Computed values

DD-RSH-CAM run on ordered GeSe0.75S0.25 (P-1), Al substitutional on Ge (AlGe), an ordered alloy, on the 2i site with 1 S + 2 Se neighbours at a mean 2.53 Å finished: distance from the Al atom to its nearest neighbour, S (charge +1) = 2.27 Å, displacement of the Al atom from the lattice site (charge +1) = 0.73 Å, distance from the Al atom to its nearest neighbour, S (charge 0) = 2.33 Å, displacement of the Al atom from the lattice site (charge 0) = 0.23 Å, distance from the Al atom to its nearest neighbour, S (charge -1) = 2.38 Å, displacement of the Al atom from the lattice site (charge -1) = 0.11 Å
r²SCAN+rVV10 run on molybdenite (MoS2) (P6_3/mmc), Al at an interstitial site (Al_i) finished: distance from the Al atom to its nearest neighbour, S (charge +1) = 2.41 Å
DD-RSH-CAM run on 2H-WS2 (P6_3/mmc), Al at an interstitial site (Al_i) finished: distance from the Al atom to its nearest neighbour, S (charge +2) = 2.42 Å